Compound & Space group & System & Functional & Result \\
\hline
Ag$_2$As$_2$S$_3$Te$_3$ & Cm & (001) biaxial strain, ε = +1% & PBEsol & DOS within ~0.2 eV of E$_F$ 0.340 states/eV per atom \\
BaPbTi2S6 & P4/mmm & - & LDA & DOS within ~0.2 eV of E$_F$ 0.292 states/eV per atom \\
hexagonal dinickel silicide & - & 15 GPa & PBEsol & DOS within ~0.2 eV of E$_F$ 0.521 states/eV per atom \\
TiTaN2 & I41/amd & - & PBE & DOS within ~0.2 eV of E$_F$ 0.440 states/eV per atom; Voigt–Reuss–Hill shear modulus 163.0 GPa; polycrystalline Young's modulus (Hill) 415.1 GPa; energy difference ΔE with respect to the R$\bar{3}$m phase -10.31 meV per atom; Poisson's ratio (Hill) 0.273; longitudinal sound speed in the polycrystalline material 7.073 km s⁻¹ \\
PdCoNi & I4mm & lattice parameters set to FeCoNi values & PBEsol & DOS within ~0.2 eV of E$_F$ 1.213 states/eV per atom; Fermi velocity averaged over the Fermi surface 2.010 10⁵ m/s; spin polarisation of the electronic states near the Fermi level -72.56 %; maximum spin magnetic moment on a single atom 1.806 Bohr magnetons \\
cobalt monoaluminide & P2$_1$3 & lattice parameters set to CoSi values & PW91 & DOS within ~0.2 eV of E$_F$ 0.683 states/eV per atom \\
trigonal barium silicide & - & - & r2SCAN & DOS within ~0.2 eV of E$_F$ 0.337 states/eV per atom \\
Zr$_2$V$_2$WMo & C2/m & - & PBEsol & DOS within ~0.2 eV of E$_F$ 1.152 states/eV per atom \\